When Pb2CdO2At2 [C2/m] is calculated with r2SCAN+rVV10, the quadrupole coupling size (O) is 1.08 MHz, the highest NQR line (O) is 0.286 MHz, the field gradient Vzz (At) is 28.2 ×10²¹ V/m² and the field gradient's asymmetry (At) is 0.23.
When Au4GaGe [P2/m] is calculated with r2SCAN, the quadrupole coupling size (Ge) is 46.9 MHz and the highest NQR line (Ge) is 7.71 MHz.
We ran r2SCAN on Al2ZnCu4Hf [R-3m] and found that its quadrupole coupling size (Zn) is 1.91 MHz, its highest NQR line (Zn) is 0.572 MHz, its field gradient Vzz (Al) is 1.74 ×10²¹ V/m², its field gradient's asymmetry (Al) is 0.00, its quadrupole coupling size (Al) is 6.17 MHz and its highest NQR line (Al) is 1.85 MHz.
We ran r2SCAN+rVV10 on CsHI4 [P-1] and found that its quadrupole coupling size (H) is 0.076 MHz and its highest NQR line (H) is 0.058 MHz.
We ran r2SCAN on CsAlSe2O8 [P-3] and found that its quadrupole coupling size (Al) is 0.090 MHz, its highest NQR line (Al) is 0.027 MHz, its field gradient Vzz (Se) is -7.06 ×10²¹ V/m² and its field gradient's asymmetry (Se) is 0.00.
We ran r2SCAN on Pd2MgRb2O6 [C2/m] and found that its quadrupole coupling size (Mg) is 6.76 MHz and its highest NQR line (Mg) is 2.02 MHz.
When perovskite NiLaO3 [R-3c] is calculated with r2SCAN+U, the quadrupole coupling size (Ni) is 1.34 MHz, the highest NQR line (Ni) is 0.670 MHz, the field gradient Vzz (O) is 11.7 ×10²¹ V/m², the field gradient's asymmetry (O) is 0.02, the quadrupole coupling size (O) is 7.21 MHz and the highest NQR line (O) is 2.16 MHz.
When TlCdBrCl2 [Cmcm] is calculated with r2SCAN+rVV10, the quadrupole coupling size (Br) is 162 MHz, the highest NQR line (Br) is 80.9 MHz, the field gradient Vzz (Cl) is 11.9 ×10²¹ V/m², the field gradient's asymmetry (Cl) is 0.10, the quadrupole coupling size (Cl) is 23.6 MHz and the highest NQR line (Cl) is 11.8 MHz.